First-principles data

PBEsol predicts that diffusion of S along the boundary of a Σ7 (321)[1̄11] symmetric tilt bicrystal of fcc Ir (remark: the same calculation in r2SCAN missed its lab check) has an E_seg relative to the most stable bulk Ir site (negative = bound) of -2.03 eV.